DFT results

When gaseous AsH(NEt2)2 (name: bis(diethylamino)arsine) is calculated with ωB97X-D3(BJ), the As–H interatomic distance (central atom to ligand) is 1.524 angstrom, the As–N interatomic distance (central atom to ligand) is 1.840 angstrom, the smallest H–As–N bond angle is 93 °, the largest hydrogen–arsenic–nitrogen bond angle is 94 ° and the angle subtended at As by two N atoms is 110 °.